Computed values

| Formula | Space group | System | Method | Remark | Result |
|---|---|---|---|---|---|
| CuCl | - | sheet | PBEsol | - | average nearest-neighbor distance 2.347 Å; thickness between the outermost atoms 3.345 Å; lattice constant a 3.713 Å; average Cl-site bond length (4 nearest neighbors) 2.358 Å |
| VWN2 | Imm2 | - | PBE | - | electronic DOS in a window of about ±0.2 eV centered on the Fermi energy 0.528 states/eV per atom; average electron speed at the Fermi level 3.843 10⁵ m/s |
| ordered Al0.5Ga0.5N | P4/mmm | lattice parameters set to ScGaN2 values | PBEsol | doubtful: the gap is so narrow that the bands may be crossed or inverted | calculated Eg (direct) 0.829 eV |
| diphosphorus triselenide | P2_1/c | - | PBE+D3(BJ) | - | CBM effective mass 0.31 m_e |
| ordered Sn0.1Ge0.6Si0.3 | Cm | under uniaxial strain of +2.4% in the [100] direction | PBEsol | - | lattice constant a 13.63 Å; b-axis lattice constant 4.004 Å; cell length c 9.879 Å; mass density 4.561 g/cm3; average nearest-neighbor distance 2.440 Å; shortest Ge–neighbor distance in the first coordination shell 2.413 Å |
| platinum diarsenide | C2/c | - | PBEsol | - | CBM effective mass 0.11 m_e |
| TaNbO5 | Immm | at a pressure of 3 GPa | MACE-MPA-0 (machine-learned potential) | - | volume 14.1 Å3/atom |
| KLiMn3O6 | C2 | - | PBE+U | doubtful: the run may have ended in a false, metastable or unconverged electronic or spin state | CBM effective mass 3.82 m_e |
| Nb2Mo2O11 | R-3m | - | LDA | - | calculated band gap 2.13 eV |
| NbTi3Si4 | Pmmm | - | PBEsol | - | volume 14.5 Å3/atom |
| PtNi3Ge4 | P4/mmm | at a pressure of 10 GPa | RPBE | - | calculated band gap 0.00 eV |
| Pt2Ru3 | I4/mmm | +0.8% biaxial strain in the (001) plane | PBE | - | lattice constant a 2.741 Å; cell length c 19.46 Å; mass density 15.75 g/cm3; average nearest-neighbor distance 2.707 Å; shortest Pt–neighbor distance in the first coordination shell 2.741 Å; maximum first-shell Pt–neighbour separation r_max 2.879 Å |